Calculated properties

According to HSE06 hybrid DFT, a complex of a S substitutional on O and a Ti substitutional on Hf in baddeleyite-type HfO2 (charge +1, spin 1/2, on the O site with 3 Hf at a mean 2.08 Å, about C1 symmetry) (remark: this charge is never the stable one) has a combined contribution of all hafnium atoms to the net spin magnetisation of 0.03 electrons, a combined contribution of all oxygen atoms to the net spin magnetisation of 0.45 electrons, a combined contribution of all sulfur atoms to the net spin magnetisation of 0.51 electrons and a combined contribution of all titanium atoms to the net spin magnetisation of 0.01 electrons.

According to HSE06 on r2SCAN geometries, a Zn atom (bonded to 4 O; 2.76 Å from the defect) at an O vacancy holding two H (charge +2; as one H on metal and a hydroxyl; the missing O was bonded to 1 In, 1 Ga and 1 Zn; nearest metals Ga at 2.1 Å, Zn at 2.2 Å, In at 2.7 Å, Ga at 2.8 Å and Zn at 3.1 Å) in a-InGaZnO (In:Ga:Zn = 1:4:1) (remark: such values missed their lab check; a learned potential made the glass) has a QCC C_Q for Zn-67 of 31.2 MHz.

According to r2SCAN+rVV10, CF2 adsorbed on GaAs(110), with one OH on each top Ga and one H on each top As (coverage 0.74 per nm², intact) (remark: the surface is metastable, as it has a lower form; at best metastable, as a reacted form is lower in r2SCAN+rVV10; a bond of the surface opens) has a slab deformation energy of 1.52 eV, a distortion energy of the adsorbate, E_dist,ads of 0.22 eV, an adsorbate-surface interaction energy relative to the deformed fragments of -2.95 eV, a dispersion component of the adsorption energy from the nonlocal correlation functional of -0.21 eV, a zero-point vibrational energy difference upon adsorption of 0.08 eV and a harmonic wavenumber of the highest-frequency adsorbate mode of 1040 cm-1.

According to r2SCAN+rVV10//rev-vdW-DF2, the reaction SiCl* → Cl* + Si* on Ru/Si-terminated CsCl-type RuSi(110) precovered with 6.2 P per nm² (0.97 nm² cell) (remark: the same calculation in rev-vdW-DF2 missed its lab check on clean surfaces' barriers; the barrier may be too high, as the path starts above the reactants' lowest state; the surface itself rearranges) has a forward barrier E_a,fwd, referenced to the adsorbed reactant of 1.09 eV and a change in apparent activation energy relative to the clean surface, both measured from the gas phase of 0.51 eV.

According to PBEsol at r2SCAN's lattice, a complex of a B substitutional on Al and a Sc substitutional on Al in AlN (charge 0, C1 symmetry) has an interatomic distance d_B–N from the defect B, averaged over 3 adjacent N atoms of 1.644 Å.

According to r2SCAN meta-GGA, a vacancy on Sb's site in zinc-blende GaSb (F-43m) (charge +1) (remark: a lower structure may have been missed; this charge state may not be the stable one) has a vacancy–Ga distance (2 nearest Ga atoms) of 2.09 Å and a vacancy–Ga distance (3rd to 4th nearest Ga atoms) of 3.11 Å.

At the HSE06 hybrid DFT level, O_i close to the Si(001)–Si2N2O boundary (2.6 Å into the amorphous Si2N2O from interface 2, bonded to 3 Si at charge 0, bonded to 3 Si at charge -2) (remark: one site in one model; one charge is only metastable; this method missed its lab check) shows a 0/-2 CTL with respect to the VBM of Si of 1.81 eV, an E_CBM(Si) − ε(0/-2) of -0.68 eV, a thermodynamic charge-state transition energy (0/-2) measured from the valence band top of amorphous Si2N2O of 3.50 eV and a thermodynamic transition level (0/-2), energy below the conduction band minimum of amorphous Si2N2O of 1.51 eV.

According to LC-ωPBE-D3(BJ)/SMD//B3LYP-D4, the aqueous cleavage of the Ge-O bond of Ge(OGeH3)(OH)2-OGeH3 (a cluster model of GeO2) by HF2⁻ (3 further explicit waters, etchant at 1 mol/L, associative path) (remark: this method missed its lab check; the change with temperature is unreliable) has a log₁₀(k_TST/s⁻¹) per bond (80 °C, [etchant] = 1 M) of 5.3.

According to r2SCAN+rVV10, PH3 adsorption on fluorinated bixbyite Y2O3(111), F coverage 9.3 nm⁻² (coverage 0.52 per nm², intact) (remark: one of several forms of this termination) has a slab deformation energy of 0.05 eV, a distortion energy of the adsorbate, E_dist,ads of 0.02 eV, an adsorbate-surface interaction energy relative to the deformed fragments of -0.58 eV, a dispersion component of the adsorption energy from the nonlocal correlation functional of -0.13 eV, a zero-point vibrational energy difference upon adsorption of 0.06 eV and a harmonic wavenumber of the highest-frequency adsorbate mode of 2449 cm-1.

At the HSE06 ΔSCF on r2SCAN+rVV10 geometries level, a C atom (bonded to 3 H and N; one of 8 alike) of intact adsorbed Zr(NMe2)4 on pristine am-InGaZnO4 surface (coverage 0.86 per nm²) (remark: not checked against measurements; one small patch, and a learned potential made the glass; partly dissociated, with a bond stretched by over 18%) shows a ΔE_B C 1s relative to Zr(NMe2)4 in the gas phase, C with 3 H and N neighbours, averaged over 8 atoms of 0.44 eV.

At the RPBE//rev-vdW-DF2 level, adsorbed AlH3(N(CH3)3) on NiAl(110) with mixed Al/Ni termination and a precoverage of 3.2 PF3 per nm² (0.94 nm² cell) (remark: the same calculation in rev-vdW-DF2 missed its lab check on clean surfaces) shows an adsorption energy E_ads (negative = bound) of -0.70 eV and a ΔE_ads relative to the clean surface (positive = weaker adsorption) of 0.36 eV.

At the optB86b-vdW on r2SCAN geometries level, Ga diffusing by the vacancy mechanism in PtAl2 (Fm-3m) (on Al's site, paired with a vacancy of Al) (remark: the same calculation in r2SCAN missed its lab check) shows an activation energy of diffusion at a fixed vacancy concentration of 0.87 eV.

According to DFT (PBEsol), Ta diffusion along the Σ7 (21-30)[0001] symmetric tilt grain boundary in hcp Ru (remark: the same calculation in r2SCAN missed its lab check; may depend on the cell's width) has an E_m(Ta_Ru–V_Ru) along [0001] of 2.57 eV, a Ta interstitial(cy) migration barrier along [0001] of 2.47 eV and a Ta interstitial(cy) migration barrier along [4-510] of 4.50 eV.

At the DD-PBE0 on HSE06 geometries level, a Pt substitutional on Al in corundum (Al2O3) (charge -1, spin 1, about C3 symmetry, nucleus: Al with 6 O at 1.81 to 1.99 Å, 3.59 Å from the atom with the most spin, mean of 3 alike) shows a ²⁷Al C_Q of -4.57 MHz and an atomic spin population (Voronoi partitioning) of 0.002 electrons.

According to B3LYP-D4/C-PCM with no outer waters, [Ga(C3H2O4)3]3− in water (octahedral, singlet, ligand bound by 6 carboxyl O; ligand, in any protonation state: malonate) has a bond distance from gallium to the nearest carboxyl oxygen of the ligand of 1.982 Å and a max r(Ga–O) for bound carboxyl O of 1.987 Å.

At the r2SCAN meta-GGA level, an As vacancy near the interface of Al2O3 on As-terminated GaAs(001) (0.7 Å into the GaAs from interface 1, the upper As-terminated (001) face of GaAs against Al2O3, at a site bonded to 2 Al + 2 Ga) (remark: one site in one model; includes a wider rearrangement of the stack; the defect moves or rebonds away from this site; the same calculation in HSE06 missed its lab check) shows an E_t − E_v (0/-1), GaAs of 0.16 eV.